DFT results

C2H7N3O2 (space group #2)
functional: r2SCAN meta-GGA
electron band mass: 3.22 m0

ZrMnGe (space group #189)
functional: DFT (PBEsol)
average DOS within approximately ±0.2 eV of the Fermi level: 0.697 states/eV per atom
spin polarization around the Fermi energy: 17.07 %
largest single-site spin moment (m_max): 2.622 μ_B

HgMg2Zn2SeTe4 (space group #8), (010) biaxial strain, ε = +1%
functional: DFT (PBEsol)
remark: doubtful: the gap is so narrow that the bands may be inverted
orientationally averaged effective hole mass (harmonic average): 0.122 m0

Al6C3N2 (space group R-3m), -1% uniaxial strain along [1-100]
functional: GAM
total energy per atom referenced to zero strain: 0.943 meV per atom
uniaxial stress σ (positive in tension): -2.438 GPa